DFT results

We ran RPBE on r²SCAN geometries on Os in solid solution in cubic RuTi (space group Pm-3m, No. 221) (chemical potentials bounded by the elemental phases or spontaneous vacancy formation, competing compounds not considered) (remark: the same calculation in r2SCAN missed its lab check; may not be converged with the cell's size; this route is in doubt) and found that its equilibrium activation energy of diffusion by Ti vacancies, from its most stable site (Ru-rich) is 5.65 eV and its equilibrium activation energy of diffusion by Ti vacancies, from its most stable site (Ti-rich) is 10.09 eV.
When dissolved Os in TiSi (space group Pnma) (rich limits set by the pure elements or spontaneous vacancies, ignoring other compounds) is calculated with PBEsol on r²SCAN geometries (remark: the same calculation in r2SCAN missed its lab check), the equilibrium activation energy of diffusion by Ti vacancies, from its most stable site (Ti-rich) is 8.04 eV and the equilibrium activation energy of diffusion by Ti vacancies, from its most stable site (Si-rich) is 4.53 eV.
When dissolved In in Ti5Si3 (space group P63/mcm) (rich limits set by the pure elements or spontaneous vacancies, ignoring other compounds) is calculated with r2SCAN (remark: this method missed its lab check; this route is in doubt), the equilibrium activation energy of diffusion by Ti vacancies, from its most stable site (Ti-rich) is 7.16 eV and the equilibrium activation energy of diffusion by Ti vacancies, from its most stable site (Si-rich) is 4.03 eV.
We ran RPBE on r²SCAN geometries on K in solid solution in cubic TiN (space group Fm-3m, No. 225) (chemical potentials bounded by the elemental phases or spontaneous vacancy formation, competing compounds not considered) (remark: the same calculation in r2SCAN missed its lab check) and found that its equilibrium activation energy of diffusion by Ti vacancies, from its most stable site (Ti-rich) is 4.96 eV and its equilibrium activation energy of diffusion by Ti vacancies, from its most stable site (N-rich) is 3.19 eV.